Simulation summary

monoclinic zirconium dioxide in P2_1/c, No. 14, Ca replacing Zr next to Ta replacing Zr (Ca_Zr–Ta_Zr), charge 0, spin 1/2, about C1 symmetry, nucleus: Zr with 7 O at 2.07 to 2.22 Å, 2.22 Å from the atom with the most spin / hybrid DFT (HSE06) (remark: this charge is never the stable one; the isotropic part is numerically unsure by about 3 MHz; the isotropic part lacks core polarization) / isotropic component of the ⁹¹Zr hyperfine tensor 10.2 MHz
amorphous In-Zn oxide (In:Zn = 1:5), O atom (bonded to 4 Zn; 3.00 Å from the defect) at an O vacancy holding one H (charge +1; as H on metal; the missing O was bonded to 4 Zn; nearest metals Zn at 1.9 Å, Zn at 1.9 Å, Zn at 2.1 Å, Zn at 2.6 Å and Zn at 3.2 Å) / HSE06 on r2SCAN geometries (remark: such values missed their lab check; a learned potential made the glass) / ¹⁷O quadrupolar coupling constant C_Q 1.65 MHz
hydroxylated cubic bixbyite In2O3(111) (3.4 bridging OH/nm²), surface O atom (bonded to 3 In, and to Ga of the adsorbate; 0.4 Å below the adsorbate-free surface's top heavy atom) beside the adsorbed product of the step O-GaEt2* + H2O → O-GaEt(OH)* + C2H6 (earlier: GaEt3 binds at O-H and loses Et as C2H6), coverage 0.56 per nm² / r2SCAN on r2SCAN+rVV10 geometries (remark: the product may have lower forms) / Bader atomic charge q(O) in the electronic ground state -1.30 e / q_Bader(O) with the core hole (hole charge included) -0.81 e
wurtzite zinc oxide, Cr replacing Zn (Cr_Zn), charge +1, 3 unpaired electrons, no free-carrier scattering, 1e20 defects/cm³ / HSE06 (partly with r2SCAN force constants) + T-matrix and Boltzmann transport (remark: the same calculation in r2SCAN missed its lab check on dopants that give free carriers; the defect's scattering is probably a little low; leaves out scattering by the defect's spin or reorientation; the longest shear waves are probably too slow) / average rate of phonon scattering by defects at 0.5 THz 0.095 ns⁻¹ / average rate of phonon scattering by defects at 1 THz 1.5 ns⁻¹